Computed values

Within transition-state theory with Eckart tunneling on ωB97M-V//ωB97X-D3(BJ), the ligand-exchange pathway from Nb(CH₃)₃Cl₂ + Si₂H₆ to NbH(CH₃)₂Cl₂ + CH₃SiH₂SiH₃ in the gas phase (remark: not checked against measurements) is found to have a log10 of the rate constant in cm³ molecule⁻¹ s⁻¹ (100 °C, high-pressure limit) of -31.9, a log10 of the rate constant in cm³ molecule⁻¹ s⁻¹ (200 °C, high-pressure limit) of -28.4, a log10 of the rate constant in cm³ molecule⁻¹ s⁻¹ (300 °C, high-pressure limit) of -26.2 and a log10 of the rate constant in cm³ molecule⁻¹ s⁻¹ (400 °C, high-pressure limit) of -24.5.
the ligand-exchange pathway from SiF₄ + Si₂H₆ to SiHF₃ + SiH₃SiH₂F in the gas phase was studied in transition-state theory with Eckart tunneling on PBE0-D3(BJ)//ωB97X-D3(BJ) (remark: not checked against measurements), where its log10 of the rate constant in cm³ molecule⁻¹ s⁻¹ (100 °C, high-pressure limit) equals -36.7, its log10 of the rate constant in cm³ molecule⁻¹ s⁻¹ (200 °C, high-pressure limit) equals -31.8, its log10 of the rate constant in cm³ molecule⁻¹ s⁻¹ (300 °C, high-pressure limit) equals -28.6 and its log10 of the rate constant in cm³ molecule⁻¹ s⁻¹ (400 °C, high-pressure limit) equals -26.3.
Within transition-state theory with Eckart tunneling on ωB97M-V//ωB97X-D3(BJ), the gas-phase reaction HfCpCl3 + cyclo[OSiH2OSiH2OSiH2OSiH2] → Hf(OSiH2OSiH2OSiH2OSiH2(cyclo[CHCHCHCHCH]))Cl3 (second reactant: a molecular model of a siloxane ring of four Si; surface modeled: silica) (remark: not checked against measurements; another of the model's groups binds in the highest saddle, which may lie too low) is found to have a log10 of the rate constant in cm³ molecule⁻¹ s⁻¹ (100 °C, high-pressure limit) of -40.6, a log10 of the rate constant in cm³ molecule⁻¹ s⁻¹ (200 °C, high-pressure limit) of -35.7, a log10 of the rate constant in cm³ molecule⁻¹ s⁻¹ (300 °C, high-pressure limit) of -32.4 and a log10 of the rate constant in cm³ molecule⁻¹ s⁻¹ (400 °C, high-pressure limit) of -30.0.
Within transition-state theory with Eckart tunneling on PW6B95-D3(BJ)//ωB97X-D3(BJ), the gas-phase reaction Si(CH3)2(N(CH3)2)2 + cyclo[NHSiH2NHSiH2] → Si(CH3)2(N(CH3)2)(NHSiH2NHSiH2N(CH3)2) (second reactant: a molecular model of a silazane ring of two Si; surface modeled: silicon nitride) (remark: not checked against measurements; a structure keeps a stray imaginary mode) is found to have a log10 of the rate constant in cm³ molecule⁻¹ s⁻¹ (100 °C, high-pressure limit) of -23.6, a log10 of the rate constant in cm³ molecule⁻¹ s⁻¹ (200 °C, high-pressure limit) of -22.2, a log10 of the rate constant in cm³ molecule⁻¹ s⁻¹ (300 °C, high-pressure limit) of -21.3 and a log10 of the rate constant in cm³ molecule⁻¹ s⁻¹ (400 °C, high-pressure limit) of -20.6.